First-principles data

[SevenNet-0 (machine-learned potential)] In3Ga2As5 in Cm, #8, neutral In on the As site (site 5 of 5), 30-atom supercell, referenced to the pure elements: defect formation energy = 1.16 eV
[DFT (r2SCAN)] RuIrSi2 in P4/mmm, #123, (110) facet, thickness t = 6.3 Å: E_surf = 0.84 J/m2
[optB88-vdW] hafnium oxide, (100) slab, around 8 angstroms thick, outermost oxygen swapped out for selenium: EA = 4.93 eV
[DFT-PBE] GaAl3 in Cmmm, #65, substitutional Hg on the Al site (next to 8 Al and 4 Ga), site fraction 1/24: DOS within ~0.4 eV of EF = 0.394 states/eV per atom
[PBE+D3] Cd2Hg2Cl3I5 in Pmm2, #25, substitutional Al on the Hg site (next to 4 I), site fraction 1/4 (remark: doubtful): total magnetic moment per cell = 0.162 Bohr magnetons, maximum site-projected spin moment = 0.074 Bohr magnetons
[DFT-PBEsol] WMoO4, substitutional Cr on the Mo site in a sheet, site fraction 1/6 (remark: doubtful): calculated width of the largest electronic gap close to EF = 0.884 eV, calculated energy gap between occupied and unoccupied states = 0.884 eV
[DFT-PBE] theta-Al2Cu in I4/mcm, (100) surface, 6.1 Å film: mean NN distance = 2.515 angstrom, slab thickness between the outermost nuclei = 4.786 angstrom
[DFT-PBE] gamma-stannous fluoride in P4_12_12, #92, (001) facet, thickness t = 8.2 Å: valence band maximum below the vacuum level = 5.80 eV
[MACE-MPA-0 (machine-learned potential)] WMoSi4 in C2/m: lowest optical phonon frequency at Γ (imaginary shown as negative) = 150.0 cm^-1
[DFT (LDA)] 4H hexagonal silver, (0001) facet, thickness t = 11.7 Å: E_surf = 1.16 J/m2; vs measured: Ag (Fm-3m): mean surface energy = 1.14 J/m²
[PBE0@PBE] ZnSe, (10-10) film, about 10 Å thick, with Te for the outermost Se: calculated minimum direct energy gap = 2.647 eV
[DFT-PBEsol] Ru2CoNi3Al6 in Cmmm, #65: DOS within ~0.4 eV of EF = 0.417 states/eV per atom
[DFT-PBEsol] HfZr3Si4C8 in Cm, #8: cell volume per atom = 12.7 A^3/atom
[PBE+D3] 4H-cadmium iodide, substitutional Te on the I site (site 1 of 2), site fraction 1/16: maximum site-projected spin moment = 0.488 Bohr magnetons
[DFT-PBE] InGaP2 in P3m1, (11-20) surface, 8.1 Å film: EA = 3.76 eV
[r2SCAN+D3(BJ)] Al2TeSe in R3m, #160, two-dimensional (2D) nanosheet, 1 layer thick (remark: doubtful): EA = 3.71 eV